According to RPBE, an ultrathin sheet of GeTe has a hole mass (harmonic mean over directions) of 0.203 m_e.

According to GLLB-SC, ordered GaP$_{0.5}$As$_{0.5}$ (Pm) (+2.4% biaxial strain in the (010) plane, other dimensions held) has a hole mass (harmonic mean over directions) of 0.173 m_e.

According to DFT-PBE, an ultrathin sheet of BiSbI$_{6}$ has a hole mass (harmonic mean over directions) of 2.716 m_e.

According to WC, ZnTlGaO$_{4}$ (R3m) (at 4.5 GPa) (remark: doubtful) has a hole mass (harmonic mean over directions) of 1.880 m_e.

According to DFT-r2SCAN, AlGa3N4 (P3m1) has a hole mass (harmonic mean over directions) of 0.569 m_e.

At the DFT-PBE level, ordered Ta$_{1.5}$Nb$_{0.5}$O$_{5}$ (Pm) shows a hole mass (harmonic mean over directions) of 4.828 m_e.

At the DFT-r2SCAN level, In$_{4}$Al$_{2}$P$_{3}$As$_{3}$ (Cm) shows a hole mass (harmonic mean over directions) of 0.193 m_e.

According to DFT (LDA), ordered Hf$_{0.5}$Zr$_{0.5}$Cl$_{4}$ (P2) (remark: doubtful) has a hole mass (harmonic mean over directions) of 1.938 m_e.